r²SCAN+rVV10 run on antipolar orthorhombic (Pbca) HfO2 with Y on 3.12% of the cation sites, Gd on 3.12% of the cation sites and compensating vacancies on 1.56% of the O sites, stress-free, one quasi-random Hf30YGdO63 cell finished: effective coordination number of O = 3.4, mean bond length of O = 2.135 Å
PBEsol run on GaN in the flat-layer P6_3/mmc-type hexagonal structure (planarity imposed), 33.3% of cation sites occupied by Y, in-plane lattice fixed to that of wurtzite (0001) at +3% biaxial strain, one Ga₃₂Y₁₆N₄₈ special quasirandom structure (remark: not checked against measurements) finished: energy relative to the wurtzite film = 199.8 meV per formula unit